When GeBi$_2$Se$_2$Te$_2$ (No. 44) is calculated with DFT (PBEsol), the density is 7.127 g/cm³, the mean distance to the nearest neighbour is 2.778 Å, the lattice constant a is 5.911 Å, the lattice constant b is 5.988 Å, the lattice constant c is 11.90 Å and the mean distance from the Bi site to its first shell of neighbours is 2.969 Å.